Computed values

Crystal & Space group & Functional & Highest polar longitudinal frequency [cm-1] \\
\hline
monoclinic KBiW$_{2}$O$_{8}$ & C2/c & r2SCAN & 935 \\
monoclinic KSmGeSe$_{4}$ & P2$_{1}$ & r²SCAN and r²SCAN+rVV10 & 317 \\
tetragonal Ga$_{2}$Se$_{3}$ & I4$_{1}$md & r²SCAN and r²SCAN+rVV10 & 315 \\
monoclinic KLaGeSe$_{4}$ & P2$_{1}$ & r²SCAN and r²SCAN+rVV10 & 315 \\
MgZnSnF6 & P312 & r2SCAN & 515 \\
rhombohedral BaCN$_{2}$ & R$\bar{3}$m & r2SCAN & 2149 \\
monoclinic Na$_{3}$Cu(NO$_{3}$)(P$_{2}$O$_{7}$)·3H$_{2}$O & P2$_{1}$/m & r²SCAN and HSE06 & 3736 \\
tetragonal CdBeTe$_{2}$ & I$\bar{4}$2d & r²SCAN and r²SCAN+rVV10 & 453 \\